DFT results

Q: What does vdW-DF3-opt2 give for a Na_Zr center (18-fold site) in Zr2Ru12Si7 [P-6] (substituted fraction x = 1/4)?
A: The density of states within about 0.4 eV of the Fermi level is 0.848 states/eV per atom.

Task: estimate the HSE06 hybrid DFT result for a V_Se⁰ center (site 2 of 3) in ordered ZnS0.5Se0.375Te0.125 [P3m1] (simulation box of 48 atoms).
Answer: calculated widest gap near the Fermi level 1.165 eV and calculated gap between filled and empty levels 1.165 eV

Q: What does HSE06 hybrid DFT give for a V_Rh⁰ center in Zr3MoRh2 [P4/mmm] (24-atom cell, μi = μi(pure element)) (remark: doubtful: it includes the strain energy of another functional's geometry)?
A: The defect formation energy is 3.11 eV.

Q: What does HSE06 hybrid DFT give for a V_O⁰ center in Ba4Cu3O6Se [Im-3m] (simulation box of 28 atoms)?
A: The density of states within about 0.4 eV of the Fermi level is 0.176 states/eV per atom.

Task: estimate the DFT (PBEsol) result for Y6Rh4Zn3Au3 [Amm2].
Answer: energy of formation -0.69 eV per atom

Q: What does DFT (PBEsol) give for a B_i⁰ center in ZrMn2B2 [I4/mmm] (25-atom cell, μi = μi(pure element))?
A: The defect formation energy is 1.55 eV.

Q: What does r²SCAN+D3(BJ)-ATM give for the RhPd5(110) surface [P4/mmm] (film 7.7 angstroms in thickness)?
A: The surface energy is 2.13 J/m².

Q: What does DFT (PBEsol) give for an Ag_Cu center (next to 8 Cu) in Pd3Cu4 [R-3] (substituted fraction x = 1/16)?
A: The substitution energy is 0.08 eV.

Q: What does r2SCAN meta-GGA give for the Hf2ZnN(11-20) surface [R-3m] (film 8.0 angstroms in thickness)?
A: The calculated band gap is 0.00 eV.

Q: What does DFT (PBEsol) give for a V_Au⁰ center (site 1 of 3) in Mg4Au5Al [P4/mmm] (40-atom cell, μi = μi(pure element))?
A: The defect formation energy is 1.23 eV.

Task: estimate the CAM-B3LYP result for a Se_O center (next to 1 Ga and 2 Ge) in alpha-Ga4GeO8 (substituted fraction x = 1/24).
Answer: calculated widest gap near the Fermi level 6.347 eV and calculated gap between filled and empty levels 6.347 eV

Q: What does mBEEF give for the Na2Cu2ZrS4(001) surface [C2/m] (film 6.5 angstroms in thickness)?
A: The ionization potential is 2.96 eV.

Task: estimate the PET-OMAD-S (machine-learned potential) result for a V_Al⁰ center in Ti2AlC [R-3m] (28-atom cell, μi = μi(pure element)).
Answer: defect formation energy 2.15 eV

Q: What does r2SCAN meta-GGA give for a V_Ba⁰ center in trigonal BaSi2 (simulation box of 27 atoms)?
A: The density of states within about 0.4 eV of the Fermi level is 0.353 states/eV per atom.

Task: estimate the HISS result for the CoPtF6(10-10) surface [R-3] (film 7.2 angstroms in thickness).
Answer: net moment 0.47 μB per atom

Q: What does r2SCAN meta-GGA give for the ScSbTe(010) surface [Pnma] (film 6.1 angstroms in thickness)?
A: The work function is 4.69 eV.

Q: What does r²SCAN+rVV10 give for a P_S center (site 1 of 3) in HfSnS3Te [P3m1] (substituted fraction x = 1/12)?
A: The density of states within about 0.4 eV of the Fermi level is 0.256 states/eV per atom.

Task: estimate the LDA+U result for CsCl-type MgTb.
Answer: net moment 3.16 μB per atom

Q: What does HSE06+D3 give for a two-dimensional crystal of ordered In0.25Ga0.75Te0.5Se0.5 [Cm] (2-layer-thick film)?
A: The mean distance to the nearest neighbour is 2.547 Å, the height between the outermost atoms is 13.72 Å and the mean spacing of the layers is 8.565 Å.

Q: What does HSE06 hybrid DFT give for ZrIrNi [P21/m]?
A: The volume is 15.7 Å³ per atom.

Q: What does r2SCAN meta-GGA give for an As_Ga⁰ center (next to 2 N) in Ga3B5N4As4 [Cm] (simulation box of 32 atoms)?
A: The largest shift of a host atom is 0.127 Å.

Task: estimate the HISS result for CsPSSe2 [Immm].
Answer: calculated band gap 2.81 eV

Q: What does r2SCAN meta-GGA give for the (100) surface of Zn2Cr3O8 [C2/m] (14.2 Å film)?
A: The surface energy is 0.58 J/m².

Task: estimate the HSE06 hybrid DFT result for a (001) slab of ZrAg4 (~14 Å thick ({110} of the parent cubic lattice), outermost Ag replaced by Cu) (remark: doubtful).
Answer: work function 3.64 eV